First-principles data

Compound & Symmetry & Functional & Result \\
\hline
triclinic Co$_5$Li$_{10}$I$_{24}$ & P-1 & r2SCAN+rVV10 & volume per atom 29.6 Å³ per atom \\
GeSi2O6 & C2 & r2SCAN0 & magnetic moment 0.00 μB/atom \\
tetragonal Ba$_2$SiP$_4$ & I-42d & DFT-r2SCAN & ΔH$_f$ -0.96 eV atom⁻¹ \\
tetragonal Pt$_3$GdP & P4/nmm & DFT-r2SCAN & volume per atom 17.7 Å³ per atom \\
orthorhombic CsOH & Cmc2$_1$ & DFT-PBE & calculated bandgap 3.58 eV \\
MnAs2S4 & C2/c & r2SCAN+rVV10 & ρ$_{calc}$ 3.34 g cm⁻³; signed distance to the hull of all other phases (positive above) 63 meV/atom; atomisation energy per atom 3.50 eV atom⁻¹ \\
tetragonal Be$_2$MgH$_6$ & I4/mcm & DFT-r2SCAN & ρ$_{calc}$ 1.16 g cm⁻³; signed distance to the hull of all other phases (positive above) 69 meV/atom; atomisation energy per atom 2.67 eV atom⁻¹ \\
cubic HfCs$_4$Te$_4$ & P-43m & DFT-PBE & magnetic moment 0.00 μB/atom \\